Computed values

crystal  symmetry  system  theory  resistivity times mean free path, ρλ (along c) [10⁻¹⁶ Ω m²]  energy relative to the unstrained cell [meV/atom]  mean in-plane stress, positive in tension [GPa]
δ-TiH2  Fm-3m  +2% biaxial strain in the (001) plane  PBE  13.97  -1.968  -0.513